Crystal, Space group, Theory, Result
NaAlS2, P-3m1, PET-OMat-S (machine-learned potential), C44 24.70 GPa; ν (Hill average) 0.248; aggregate compressional wave velocity V_P 6.385 km/s; v_t (polycrystal) 3.695 km/s; Debye temperature Θ_D from the average sound velocity 463.0 K
Ag₂SiTeO₆, R3, SevenNet-0 (machine-learned potential), C44 4.44 GPa; ν (Hill average) 0.399
MgCaAsI, R3̄m, PET-OMat-S+D3(BJ) (machine-learned potential), C44 9.25 GPa; ν (Hill average) 0.270
Ga5P4As, R3m, SevenNet-0 (machine-learned potential), C44 26.21 GPa; ν (Hill average) 0.320; estimated Vickers hardness (empirical correlation) 4.302 GPa; aggregate compressional wave velocity V_P 5.030 km/s; v_t (polycrystal) 2.588 km/s; Debye temperature Θ_D from the average sound velocity 310.9 K